formula; case; method; remark; result
layered hexagonal (held flat) Al0.67Sc0.33N with Y on 16.7% of the cation sites; clamped to the wurtzite phase's (0001) plane at 0% biaxial strain, one quasi-random Al24Sc16Y8N48 cell; r²SCAN+rVV10; not checked against measurements; "lattice constant a 3.404 Å; lattice constant c 4.639 Å"
polar Pca2₁ phase of Hf0.5Zr0.5O2 with 3.12 cat.% Sc and F on 1.56% of anion sites; zero stress, one Zr16Hf15ScO63F special quasirandom structure (SQS); DFT (PBEsol); not checked against measurements; "lattice constant a 5.241 Å; lattice constant b 5.034 Å; lattice constant c 5.059 Å"
cation-codoped polar orthorhombic Hf0.5Zr0.5O2 containing Sc (6.25% of cation sites) and P (6.25% of cation sites); zero stress, one Hf14Zr14Sc2P2O64 special quasirandom structure (SQS); DFT (PBEsol); not checked against measurements; "lattice constant a 5.243 Å; lattice constant b 5.003 Å; lattice constant c 5.066 Å"
layered hexagonal phase of AlN containing zinc at 16.7% and silicon at 16.7% of the cation sites, constrained to stay flat; film constrained in plane to the (0001) net of the wurtzite phase, equibiaxial strain +3%, alloy modeled by one Al32Zn8Si8N48 SQS; DFT-LDA; not checked against measurements; "lattice constant a 3.172 Å; lattice constant c 4.315 Å"
layered hexagonal phase of AlN containing calcium at 8.33% and tin at 8.33% of the cation sites, constrained to stay flat; zero stress, one Al40Ca4Sn4N48 special quasirandom structure (SQS); r²SCAN+rVV10; not checked against measurements; "lattice constant a 3.377 Å; lattice constant c 4.294 Å"
layered hexagonal (held flat) Zn0.67Mg0.33O with uncompensated vacancies on 4.17% of the O sites; zero stress, one Zn32Mg16O46 special quasirandom structure (SQS); r²SCAN+rVV10; not checked against measurements; "lattice constant a 3.416 Å; lattice constant c 4.341 Å"
rock salt Al0.67Sc0.33N with P on 4.17% of the anion sites; zero stress, one Al32Sc16P2N46 special quasirandom structure (SQS); r2SCAN meta-GGA; not checked against measurements; lattice constant a 4.272 Å
polar orthorhombic (Pca21) HfO2 with Y on 6.25% of the cation sites and Mo on 3.12% of the cation sites; stress-free, one quasi-random Hf29Y2MoO64 cell; HSE06 hybrid DFT; not checked against measurements; "lattice constant a 5.263 Å; lattice constant b 5.050 Å; lattice constant c 5.076 Å"
layered hexagonal phase of AlN containing strontium at 4.17% and hafnium at 4.17% of the cation sites, constrained to stay flat; zero stress, one Al44Sr2Hf2N48 special quasirandom structure (SQS); r²SCAN+rVV10; not checked against measurements; "lattice constant a 3.346 Å; lattice constant c 4.240 Å"
polar orthorhombic (Pca21) Hf0.5Zr0.5O2 with Pr on 12.5% of the cation sites and compensating vacancies on 3.12% of the O sites; stress-free, one quasi-random Hf14Zr14Pr4O62 cell; r2SCAN meta-GGA; not checked against measurements; "lattice constant a 5.309 Å; lattice constant b 5.115 Å; lattice constant c 5.172 Å"
zinc blende GaN with Mg on 6.25% of the cation sites and Mo on 2.08% of the cation sites; stress-free, one quasi-random Ga44Mg3MoN48 cell; DFT-LDA; not checked against measurements; lattice constant a 4.475 Å
layered hexagonal phase of GaN containing beryllium at 4.17% and silicon at 4.17% of the cation sites, constrained to stay flat; zero stress, one Ga44Be2Si2N48 special quasirandom structure (SQS); r2SCAN meta-GGA; not checked against measurements; "lattice constant a 3.268 Å; lattice constant c 4.762 Å"
BaTiO3 (perovskite, 8 f.u.) with Sc-for-Ti substitution (×1) and interstitial H (×1); most favorable arrangement found, cell and ions relaxed, space group P1, referred to pseudo-cubic axes a ≤ b ≤ c; DFT (PBEsol); not checked against measurements; "lattice constant a 3.985 Å; lattice constant b 4.021 Å; lattice constant c 4.061 Å; volume per formula unit 65.07 Å³; mean bond angle at the anions that join octahedra 172.9 degrees; largest deviation of a cell angle from 90° 0.4 degrees"
layered hexagonal phase of GaN containing calcium at 8.33% and zirconium at 8.33% of the cation sites, constrained to stay flat; film constrained in plane to the (0001) net of the wurtzite phase, equibiaxial strain 0%, alloy modeled by one Ga40Ca4Zr4N48 SQS; DFT-LDA; not checked against measurements; "lattice constant a 3.239 Å; lattice constant c 4.948 Å"
B1-phase Zn0.67Mg0.33O with Si occupying 2.08% of the cation sites and 2.08% of the cation sites vacant for charge compensation; zero stress, one Zn30Mg16SiO48 special quasirandom structure (SQS); DFT (PBEsol); not checked against measurements; lattice constant a 4.240 Å
BaTiO3 in the perovskite structure with 1 Ca and 1 Hf substituting for Ba and Ti, respectively, per 8 f.u.; 1 SQS cell, unstressed, sp. gr. R3m, a_pc ≤ b_pc ≤ c_pc; DFT-LDA; not checked against measurements; "lattice constant a 3.961 Å; lattice constant b 3.961 Å; lattice constant c 3.961 Å; volume per formula unit 62.15 Å³; mean bond angle at the anions that join octahedra 173.3 degrees; largest deviation of a cell angle from 90° 0.2 degrees"
rock salt Al0.75Sc0.25N with Ca on 4.17% of the cation sites and Hf on 4.17% of the cation sites; stress-free, one quasi-random Al32Sc12Hf2Ca2N48 cell; r2SCAN meta-GGA; not checked against measurements; lattice constant a 4.239 Å
zinc-blende-type GaN alloyed with Ca and Ge at cation fractions of 12.5% and 12.5%, respectively; zero stress, one Ga36Ca6Ge6N48 special quasirandom structure (SQS); r2SCAN meta-GGA; not checked against measurements; lattice constant a 4.581 Å
the 180° domain wall on (11-20) in wurtzite Al0.750Lu0.250N; the armchair inversion boundary, one random arrangement of 240 sites; r²SCAN+rVV10; -; "lattice constant a (of a single domain) 3.255 Å; lattice constant c (of a single domain) 5.099 Å"
Ba-doped rock-salt CaO (8 Ba replacing Ca in 16 formula units); P1, one SQS, σ_ij = 0, pseudocubic frame with a ≤ b ≤ c; r²SCAN+rVV10; not checked against measurements; "lattice constant a 5.166 Å; lattice constant b 5.168 Å; lattice constant c 5.220 Å; volume per formula unit 34.84 Å³; largest deviation of a cell angle from 90° 0.9 degrees"
vacancy-compensated Gd-doped Pca2₁ Hf0.25Zr0.75O2, Gd on 6.25% of cation sites and vacancies on 1.56% of O sites; zero stress, one Zr23Hf7Gd2O63 special quasirandom structure (SQS); DFT-LDA; not checked against measurements; "lattice constant a 5.221 Å; lattice constant b 5.025 Å; lattice constant c 5.054 Å"
zinc-blende-type GaN alloyed with Be and Ti at cation fractions of 8.33% and 8.33%, respectively; zero stress, one Ga40Be4Ti4N48 special quasirandom structure (SQS); r2SCAN meta-GGA; not checked against measurements; lattice constant a 4.467 Å
layered hexagonal phase of AlN containing beryllium at 4.17% and titanium at 4.17% of the cation sites, constrained to stay flat; zero stress, one Al44Be2Ti2N48 special quasirandom structure (SQS); r²SCAN+rVV10; not checked against measurements; "lattice constant a 3.281 Å; lattice constant c 4.155 Å"
layered hexagonal (held flat) GaN with Li on 4.17% of the cation sites and Nb on 4.17% of the cation sites; stress-free, one quasi-random Ga44Li2Nb2N48 cell; DFT (PBEsol); not checked against measurements; "lattice constant a 3.317 Å; lattice constant c 4.717 Å"